Simulation summary

a free-standing (001) film of 6 cation layers cut from polar orthorhombic (Pca21) ZrO2, polar axis c, with 2 × (OH⁻ added on the positive face and H⁺ added on the negative face) per 27 Å² cell, faces named by its polarization as cut | r²SCAN+rVV10 (remark: not checked against measurements; the film left that phase as it relaxed, and what it became depends on the search; sensitive to the arrangement of H; the k-mesh can miss a band edge) | ionization energy at the positive polar face: 7.16 eV | ionization potential of the negatively polarized surface: 7.16 eV | electron affinity (positive polarization face): 2.90 eV | EA (negative polar face): 2.90 eV | calculated VBM–CBM gap (counting any surface states): 4.26 eV